Q: What does HSE06 give for the neutral V_As defect in AsCs2Te3 in P2_1/c, no. 14 (24-atom cell, from the pure elements) (remark: doubtful: it includes the strain energy of another functional's geometry)?
A: The ΔE_f is 0.7 eV.